Calculated properties

r²SCAN gives monoclinic Ga2S2Se in Cc (under biaxial strain of -3% in the (001) plane, other dimensions fixed) a calculated band gap of 2.28 eV. HISS predicts that tetragonal gallium vanadate in I-4 has a calculated minimum vertical band gap of 6.088 eV. r²SCAN gives tetragonal SrCaNb2N2O4 in I4mm (remark: doubtful) a me* of 0.65 mₑ. PET-OMAD-S (machine-learned potential) gives monoclinic InGa2PAs2 in Cm an enthalpy of formation of -0.28 eV/atom. Stillinger-Weber (force field) predicts that monoclinic Zn6TeS4Se in Cm has a G_VRH of 34.06 GPa, a polycrystalline Young's modulus (Hill) of 89.78 GPa, a Hill-averaged Poisson ratio of 0.318, an isotropic aggregate VP of 5.268 km/s, a transverse elastic wave velocity in the polycrystal of 2.721 km/s and a Debye temperature from elastic constants of 324.3 K. r²SCAN gives NaCl-type scandium monoselenide (under biaxial strain of +1.5% in the (110) plane, other dimensions fixed) (remark: without LO-TO splitting) a highest-frequency Γ mode without LO–TO splitting of 228 cm^-1. HSE06 predicts that triclinic AuBiW2O8 in P-1 has an average volume per atom of 14.0 Å³ per atom. TM predicts that Ca3Y in Pm-3m has an average volume per atom of 38.7 Å³ per atom.